| formula | symmetry | case | functional | remark | EA [eV] | experimental value |
|---|---|---|---|---|---|---|
| cubic MgTe(001) slab | Fm3̄m | slab thickness = 17.9 Å | LDA | - | 4.6 | - |
| orthorhombic Ag₂S(010) slab | Cmcm | slab thickness = 6.9 Å | PBEsol | - | 4.2 | Ag2S (P21/c): electron affinity = 3.66 eV |
| hexagonal YBe₂N₂Br(112̄0) slab | P6̄m2 | slab thickness = 6.3 Å | PBE | doubtful: the cells may differ in a second way, such as a distortion that only some of them made, so their differences needn't come from the stated change | 2.6 | - |
| monoclinic Ga₄Te₂SeS | Pm | isolated sheet, 2 layers thick | r2SCAN | doubtful | 4.2 | - |